HSE06 on r2SCAN+rVV10 geometries gives zinc blende Al0.75Sc0.25N with Be on 4.17% of the cation sites and O on 4.17% of the anion sites (stress-free, one quasi-random Al34Sc12Be2N46O2 cell) (remark: not checked against measurements) a ΔEv relative to wurtzite (anion alignment) of -0.16 eV and a conduction-band offset relative to the wurtzite phase, aligned at the anions of -0.85 eV.
HSE06 on r2SCAN+rVV10 geometries gives layered hexagonal phase of Al0.67Sc0.33N with a lutetium cation fraction of 2.08%, constrained to stay flat (fully relaxed, single Al31Sc16LuN48 SQS) (remark: not checked against measurements) a ΔEv relative to wurtzite (anion alignment) of 1.30 eV and a conduction-band offset relative to the wurtzite phase, aligned at the anions of -0.69 eV.
HSE06 on r2SCAN+rVV10 geometries gives layered hexagonal phase of Al0.75Sc0.25N with silicon on 18.8% of the cation sites and a compensating cation-vacancy concentration of 6.25% of those sites, constrained to stay flat (fully relaxed, single Al24Sc12Si9N48 SQS) (remark: not checked against measurements) a ΔEv relative to wurtzite (anion alignment) of 0.50 eV and a conduction-band offset relative to the wurtzite phase, aligned at the anions of -0.17 eV.
HSE06 on r2SCAN+rVV10 geometries gives GaN in the layered hexagonal phase, with the layers constrained to be flat (under no external stress) (remark: not checked against measurements) a ΔEv relative to wurtzite (anion alignment) of 0.49 eV and a conduction-band offset relative to the wurtzite phase, aligned at the anions of -0.02 eV.